Computed values

Sn₃YN₄ [No. 194] / r²SCAN+SOC / electronic density of states near the Fermi level (within about 0.4 eV) 0.081 states/eV per atom
Mo₂TaZrS₈ [No. 25], -1% (010) biaxial strain / DFT-HSE06 / electronic density of states near the Fermi level (within about 0.4 eV) 0.280 states/eV per atom